Si incorporated on the B sublattice in ScBS3 (I-4m2, No. 119) (1 of 5 replaced) was studied in PBEsol, where its lattice constant a equals 3.414 angstrom, its lattice parameter c equals 14.91 angstrom, its average nearest-neighbor distance at the 4-coordinate dopant site equals 2.208 angstrom and its volumetric strain based on volume per atom equals 2.589 %. Within r2SCAN, Te incorporated on the Se sublattice (3-fold site) in lacunar spinel GaNb4Se8 (12.5% Te-doped) is found to have a lattice constant a of 10.56 angstrom, an average nearest-neighbor distance at the 3-coordinate dopant site of 2.729 angstrom and a volumetric strain based on volume per atom of 2.118 %. Within PBEsol, Fe5Co (Cmmm) is found to have a lattice constant a of 2.791 angstrom, a b lattice parameter of 11.90 angstrom, a lattice parameter c of 3.958 angstrom, a ρ of 8.544 g/cm³, a mean NN distance of 2.419 angstrom and a shortest interatomic contact of 2.418 angstrom. Within PBEsol, Cu incorporated on the Ir sublattice in Mn2IrCoGe2 (P-6m2, No. 187) (1 of 6 replaced) is found to have a lattice constant a of 4.132 angstrom, a lattice parameter c of 5.188 angstrom, an average nearest-neighbor distance at the 11-coordinate dopant site of 2.587 angstrom and a volumetric strain based on volume per atom of -0.837 %. Within PBEsol, MgHgZn2S4 (P3m1, No. 156) is found to have a lattice constant a of 3.914 angstrom and a lattice parameter c of 12.98 angstrom. HfZrGeSnO8 (I-4) was studied in PBEsol, where its lattice constant a equals 4.976 angstrom and its lattice parameter c equals 10.53 angstrom. Within PBEsol, TiVO4 (Pmn2_1, No. 31) is found to have a lattice constant a of 3.712 angstrom, a b lattice parameter of 5.891 angstrom, a lattice parameter c of 8.784 angstrom, a ρ of 2.815 g/cm³, a mean NN distance of 1.793 angstrom and a shortest interatomic contact of 1.701 angstrom. P incorporated on the C sublattice (site 5 of 5) in SnSi4C5 (R3m, No. 160) (1 of 15 replaced) was studied in PBE, where its lattice constant a equals 3.237 angstrom, its lattice parameter c equals 39.83 angstrom, its average nearest-neighbor distance at the 4-coordinate dopant site equals 2.221 angstrom and its volumetric strain based on volume per atom equals 3.783 %. As substituting for S in NaLi2PS4 (I-4) (1 in 16) was studied in PBE, where its lattice constant a equals 5.678 angstrom, its lattice parameter c equals 11.15 angstrom, its mean nearest-neighbor distance d_NN of the dopant site equals 2.275 angstrom and its volumetric strain based on volume per atom equals 1.134 %. Sb incorporated on the Si sublattice (next to 5 Pd and 4 Pt) in Pt2Pd4Si3 (Amm2, No. 38) (8.33% Sb-doped) was studied in r2SCAN, where its lattice constant a equals 3.643 angstrom, its b lattice parameter equals 11.28 angstrom, its lattice parameter c equals 6.451 angstrom, its average nearest-neighbor distance at the 9-coordinate dopant site equals 2.641 angstrom and its volumetric strain based on volume per atom equals 2.516 %. Within PBEsol, B incorporated on the Si sublattice (next to 4 N) in melilite-type La2Si3N4O3 (16.7% B-doped) is found to have a lattice constant a of 7.662 angstrom, a lattice parameter c of 5.108 angstrom, an average nearest-neighbor distance at the 4-coordinate dopant site of 1.591 angstrom and a volumetric strain based on volume per atom of -2.562 %. Bi substituting for Se (next to 3 Ta) in TaWSe4 (P-6m2) (25% Bi) was studied in PBE+D3(BJ), where its lattice constant a equals 3.298 angstrom, its lattice parameter c equals 13.85 angstrom, its average nearest-neighbor distance at the 3-coordinate dopant site equals 3.081 angstrom and its volumetric strain based on volume per atom equals 6.151 %. Within PBEsol, a sheet of Bi3SbSe6 is found to have a lattice constant a of 4.076 angstrom, a b lattice parameter of 7.069 angstrom, a mean NN distance of 2.842 angstrom, a thickness t measured between outermost atomic centres of 6.968 angstrom and an average bond length from Se to its 3 closest atoms of 2.889 angstrom. Au incorporated on the Zn sublattice in Mg3ZnO4 (C2/m, No. 12) (1 of 4 replaced) was studied in r2SCAN, where its lattice constant a equals 10.02 angstrom, its b lattice parameter equals 3.025 angstrom, its lattice parameter c equals 5.192 angstrom, its average nearest-neighbor distance at the 6-coordinate dopant site equals 2.288 angstrom and its volumetric strain based on volume per atom equals 3.067 %. TaNbCP (P-6m2) was studied in PBE, where its lattice constant a equals 4.036 angstrom, its lattice parameter c equals 4.683 angstrom, its ρ equals 7.963 g/cm³, its mean NN distance equals 2.330 angstrom, its average bond length from C to its 5 closest atoms equals 2.335 angstrom and its average bond length from P to its 5 closest atoms equals 2.335 angstrom. Hf substituting for Sc (site 1 of 2) in YSc2InN4 (P4mm) (1 in 8) was studied in PBEsol, where its lattice constant a equals 3.271 angstrom, its lattice parameter c equals 9.272 angstrom, its average nearest-neighbor distance at the 6-coordinate dopant site equals 2.245 angstrom and its volumetric strain based on volume per atom equals -0.057 %. Vanadium incorporated on the Ta sublattice in TaNbN2 (P-6m2, No. 187) (25% V-doped) was studied in PBEsol, where its lattice constant a equals 2.933 angstrom, its lattice parameter c equals 5.481 angstrom, its average nearest-neighbor distance at the 6-coordinate dopant site equals 2.147 angstrom and its volumetric strain based on volume per atom equals -2.278 %. A 2D slab of Sb2Se3 was studied in LDA, where its lattice constant a equals 3.948 angstrom, its b lattice parameter equals 9.562 angstrom and its thickness t measured between outermost atomic centres equals 6.194 angstrom. Within PBEsol, Mn incorporated on the Ni sublattice in MgNi2O4 (I4_1/a, No. 88) (25% Mn-doped) is found to have a lattice constant a of 5.819 angstrom, a lattice parameter c of 8.231 angstrom, an average nearest-neighbor distance at the 6-coordinate dopant site of 1.900 angstrom and a volumetric strain based on volume per atom of 1.228 %. RuWO5 (Pm, No. 6) was studied in PBE, where its lattice constant a equals 3.941 angstrom, its b lattice parameter equals 3.765 angstrom, its lattice parameter c equals 6.525 angstrom, its ρ equals 6.564 g/cm³, its mean NN distance equals 1.895 angstrom and its average bond length from Ru to its 6 closest atoms equals 1.978 angstrom. Within r2SCAN, In incorporated on the Si sublattice in WGeSi (I4mm, No. 107) (11.1% In-doped) is found to have a lattice constant a of 3.288 angstrom, a lattice parameter c of 8.086 angstrom, an average nearest-neighbor distance at the 10-coordinate dopant site of 2.748 angstrom and a volumetric strain based on volume per atom of 2.411 %. Ga2AlNAs2 (Imm2, No. 44) was studied in PBEsol, where its lattice constant a equals 3.703 angstrom, its b lattice parameter equals 3.780 angstrom and its lattice parameter c equals 15.44 angstrom. Se incorporated on the S sublattice in roquesite (CuInS2) (1 of 16 replaced) was studied in PBEsol, where its lattice constant a equals 5.505 angstrom, its lattice parameter c equals 11.07 angstrom, its average nearest-neighbor distance at the 4-coordinate dopant site equals 2.501 angstrom and its volumetric strain based on volume per atom equals 0.946 %. FePtNi2 (Pmmm, No. 47) was studied in LDA, where its lattice constant a equals 2.582 angstrom, its b lattice parameter equals 3.474 angstrom, its lattice parameter c equals 5.174 angstrom, its ρ equals 13.18 g/cm³, its mean NN distance equals 2.462 angstrom and its shortest interatomic contact equals 2.402 angstrom. Within PBEsol, alpha-cristobalite SiO2 (P41212) is found to have a lattice constant a of 5.031 angstrom and a lattice parameter c of 7.015 angstrom. Experimentally, it has a = 4.96, c = 6.94 Å (α-cristobalite). SnGe2SeTe2 (P3m1, No. 156) was studied in rev-vdW-DF2, where its lattice constant a equals 4.216 angstrom and its lattice parameter c equals 10.75 angstrom. Within PBE+D3(BJ), Sb incorporated on the Te sublattice in TiMoS2Te2 (P-6m2, No. 187) (1 of 8 replaced) is found to have a lattice constant a of 3.381 angstrom, a lattice parameter c of 12.45 angstrom, an average nearest-neighbor distance at the 3-coordinate dopant site of 2.794 angstrom and a volumetric strain based on volume per atom of -0.878 %. Pb incorporated on the In sublattice in zinc-blende InN (1 of 16 replaced) was studied in PBE, where its lattice constant a equals 5.055 angstrom, its average nearest-neighbor distance at the 4-coordinate dopant site equals 2.240 angstrom and its volumetric strain based on volume per atom equals 1.311 %. LiLaTi2O6 (P4/mmm, No. 123) was studied in PBEsol, where its lattice constant a equals 3.834 angstrom, its lattice parameter c equals 7.784 angstrom, its ρ equals 4.899 g/cm³, its mean NN distance equals 2.069 angstrom and its average bond length from Li to its 12 closest atoms equals 2.787 angstrom. Within PBEsol, a film with its surfaces parallel to the (001) planes of ZrSiO4 (~8 Å thick) is found to have a lattice constant a of 4.740 angstrom, a mean NN distance of 1.737 angstrom and a thickness t measured between outermost atomic centres of 6.924 angstrom. As incorporated on the P sublattice in TaNbP2 (Imm2, No. 44) (25% As-doped) was studied in PBE, where its lattice constant a equals 3.349 angstrom, its b lattice parameter equals 6.753 angstrom, its lattice parameter c equals 5.799 angstrom, its average nearest-neighbor distance at the 6-coordinate dopant site equals 2.590 angstrom and its volumetric strain based on volume per atom equals 2.574 %. Sn incorporated on the Al sublattice in GaAlO3 (R3c, No. 161) (1 of 8 replaced) was studied in PBEsol, where its lattice constant a equals 4.962 angstrom, its lattice parameter c equals 13.37 angstrom, its average nearest-neighbor distance at the 6-coordinate dopant site equals 2.103 angstrom and its volumetric strain based on volume per atom equals 4.255 %.